First-principles data

At the DFT-PBEsol level, Zr3CuAl3Ge2 [P-62m] shows a bulk elastic modulus of 130 GPa.
At the DFT-PBEsol level, GaHf$_2$Nb [P4/mmm] shows an enthalpy of formation of -0.3 eV atom⁻¹.
According to PET-MAD-S 1.6 (machine-learned potential), NaGaIn2Cl6 [R-3] has an average volume per atom of 26 Å^3/atom.
At the r²SCAN+D3(BJ) level, CsKSe [P4/nmm] (on the lattice of CsKS) shows a computed band-gap energy of 2.9 eV.
At the BEEF-vdW level, AuCuGeLa$_2$SnZn$_4$ [Amm2] shows an enthalpy of formation of -0.5 eV atom⁻¹.
According to DFT-HSE06, Pt$_8$Re [I4/mmm] has an average volume per atom of 15 Å^3/atom.
According to DFT (LDA), BeCd$_4$Te$_5$ [R3m] has a computed lowest direct band-gap energy E$_{dir}$ of 0.647 eV.
According to DFT-r2SCAN, As$_2$GaIn$_2$P [Cm] has a highest Gamma-point phonon wavenumber of the calculated cell of 326.1 cm^-1.